Computed values

Crystal & Symmetry & Functional & Result \\
\hline
Pb$_2$SCl$_2$ & P$\bar{3}$m1 & r2SCAN+rVV10 & electron occupation of the 6s subshell per lead atom 2.0; Pb 6s-band center vs. VBM (occupied states) -6.59 eV; electron occupation of the 6p subshell per lead atom 1.4; electron occupation of the 3p subshell per sulfur atom 4.8; S 3p-band center vs. VBM (occupied states) -1.71 eV; electron occupation of the 3p subshell per chlorine atom 5.4 \\
EuLiPSe$_4$ & Ama2 & r2SCAN+rVV10 & average Li Bader charge 0.89 e; average Eu Bader charge 1.50 e; average P Bader charge 0.48 e; average Se Bader charge -0.72 e \\
CeLa$_2$Cs$_2$Se$_6$ & C2/m & r2SCAN+rVV10 & elastic stiffness C11 59.3 GPa; elastic stiffness C12 18.8 GPa; elastic stiffness C13 15.5 GPa; elastic stiffness C22 59.5 GPa; elastic stiffness C23 15.2 GPa; elastic stiffness C33 41.7 GPa \\
La2CuGa7 & P4mm & r2SCAN & density of states at the Fermi energy 0.23 per eV per atom \\
NaSr2AlP3 & C2/m & r2SCAN & conduction-band density-of-states effective mass 1.2 mₑ; effective DOS N$_c$ (T = 300 K) 3.5e+19 cm^-3; gap to the next-higher conduction band 0.84 eV; hole effective mass m$_h$* 0.55 mₑ; hole DOS effective mass 1.1 mₑ; effective density of states in the valence band at room temperature 2.8e+19 cm^-3 \\
Ba4OF6 & P63mc & r2SCAN shifted to the HSE06 gap & refractive index n (λ → ∞) 1.60; ion-clamped dielectric constant 2.55; refractive index n (λ = 589 nm) 1.61; birefringence in the long-wavelength limit 0.003; 589 nm birefringence 0.004; Abbe coefficient 59 \\
MgPb$_2$Ba$_3$O$_6$ & P$\bar{3}$m1 & r2SCAN & first-neighbor distance r(Mg–O) 2.14 Å; first-neighbor distance r(Pb–O) 2.14 Å; first-neighbor distance r(Ba–O) 2.75 Å \\
RhSi4P4 & P1 & r2SCAN & PDOS(E$_F$) of rhodium 4d orbitals per eV per atom of Rh 0.69; PDOS(E$_F$) of silicon 3p orbitals per eV per atom of Si 0.23; PDOS(E$_F$) of phosphorus 3p orbitals per eV per atom of P 0.17 \\
Mg4IrPtGe2 & P-6m2 & r2SCAN & electron occupation of the 5d subshell per iridium atom 8.5; E$_F$-referenced center of mass of the occupied Ir 5d partial DOS -3.04 eV; electron occupation of the 5d subshell per platinum atom 9.2; E$_F$-referenced center of mass of the occupied Pt 5d partial DOS -4.32 eV; electron occupation of the 4s subshell per germanium atom 1.6; E$_F$-referenced center of mass of the occupied Ge 4s partial DOS -9.46 eV \\
ScCoCsSe$_3$ & Cmcm & r2SCAN+rVV10 & electron occupation of the 5p subshell per cesium atom 6.0; Cs 5p-band center vs. VBM (occupied states) -8.50 eV; electron occupation of the 3d subshell per cobalt atom 7.5; Co 3d-band center vs. VBM (occupied states) -2.56 eV; electron occupation of the 3d subshell per scandium atom 1.7; electron occupation of the 4p subshell per selenium atom 4.9 \\
Cs$_2$P$_2$Se$_6$ & Immm & r2SCAN+rVV10 & average Bader volume per Cs atom 36.6 Å^3; average Bader volume per P atom 15.5 Å^3; average Bader volume per Se atom 36.2 Å^3 \\
Ga$_4$FeLa & Pmma & r2SCAN & volume dependence of the magnetic moment, ∂ln m/∂ln V 2.31; bulk modulus B 75.3 GPa \\
LaScCu2Si2 & P-3m1 & r2SCAN & 450 nm reflectance 42 %; 550 nm reflectance 51 %; 633 nm reflectance 46 %; 650 nm reflectance 45 % \\
Ga$_4$NbMg$_2$ & I4/mmm & r2SCAN & plasma energy 5.24 eV; root-mean-square Fermi velocity 7.24 ×10⁵ m/s; resistivity–mean free path product (ρλ) 13.7 ×10⁻¹⁶ Ω m²; lowest Drude plasma frequency 4.54 eV; largest principal value of ω$_p$ 5.56 eV; product of bulk resistivity and mean free path (ρ$_{0λ}$) along the optimal axis 12.6 ×10⁻¹⁶ Ω m² \\
VAsO$_2$Cl & P2$_1$/m & r2SCAN+U & electron occupation of the 3d subshell per vanadium atom 3.5; V 3d-band center vs. VBM (occupied states) -0.89 eV; electron occupation of the 4s subshell per arsenic atom 1.5; As 4s-band center vs. VBM (occupied states) -8.42 eV; electron occupation of the 4p subshell per arsenic atom 1.7; As 4p-band center vs. VBM (occupied states) -5.19 eV \\
C$_6$H$_{14}$N$_8$NiO$_2$ & P2$_1$/c & r2SCAN+rVV10 & average Ni Bader charge 0.98 e; average C Bader charge 0.76 e; average O Bader charge -0.56 e; average N Bader charge -0.76 e; average H Bader charge 0.12 e \\